DFT results

We ran PBE on L10 PtZn and found that its formation energy from the elements is -0.56 eV per atom. We ran r2SCAN on Sc₃Pd (Pnma, orthorhombic) and found that its formation energy from the elements is -0.46 eV per atom. We ran r2SCAN on PbCdF₄ (P2/c, monoclinic) and found that its formation energy from the elements is -2.51 eV per atom. We ran PBE on CeZrRe₄ (P3̄m1, trigonal) and found that its formation energy from the elements is -0.21 eV per atom.